Computed values

Compound & Symmetry & Case & experiment & Theory & Remark & Result \\
\hline
CrAs2 & P63/mmc & - & - & MS2 & - & mean atomic volume 16.8 A^3/atom \\
Mg$_2$HgSeTe$_2$ & Cm, no. 8 & - & - & HSE06 & - & theoretical density 5.086 g/cm3; mean nearest-neighbour distance 2.677 Å; lattice constant a 14.84 Å; b-axis length 4.498 Å; lattice parameter c 6.305 Å; ∠(a, c) of the conventional cell 115.1 deg \\
AcSCl & F$\bar{4}$3m, no. 216 & under biaxial strain of -0.5% in the (111) plane & - & PET-OMat-S (machine-learned potential) & without LO-TO splitting & highest Γ-point phonon frequency 212 cm^-1 \\
Mo$_2$TiC$_3$ & I4/mmm, no. 139 & - & - & PET-OMAD-S (machine-learned potential) & - & arithmetic mean of the Voigt and Reuss shear moduli 151.4 GPa; E$_{VRH}$ 387.7 GPa; elastic tensor component C$_{11}$ 495.4 GPa; elastic tensor component C$_{12}$ 255.7 GPa; elastic tensor component C$_{13}$ 141.5 GPa; elastic tensor component C$_{33}$ 583.4 GPa \\
CaPt$_2$P$_4$ & I4/mmm, no. 139 & - & - & vdW-DF3-opt1 & - & mean atomic volume 18.8 A^3/atom \\
Ti$_2$TaSb & P4/mmm, no. 123 & - & - & r2SCAN & - & DOS within ~0.2 eV of E$_F$ 0.703 states/eV per atom; average band velocity magnitude at E$_F$ 3.513 10⁵ m/s; arithmetic mean of the Voigt and Reuss shear moduli 79.34 GPa; E$_{VRH}$ 201.5 GPa; elastic tensor component C$_{11}$ 223.6 GPa; elastic tensor component C$_{12}$ 117.0 GPa \\
MnO & Cmc21 & -3% biaxial strain in the (001) plane & unstrained MnO (phase not stated): ordered moment = 4.58 μB (for Mn, type-II antiferromagnetic phase) & PBEsol+SOC & - & maximum local spin moment 4.112 μ_B; largest single-atom μ$_{orb}$ (magnitude) 0.001 μ_B \\
Cs$_2$HgClBr$_3$ & Immm, no. 71 & under biaxial strain of +0.5% in the (100) plane & - & r2SCAN & - & longest center-to-vertex distance in the Cl coordination polyhedron 2.751 Å; perpendicular strain ε$_⊥$ along the (100) normal -0.377 % \\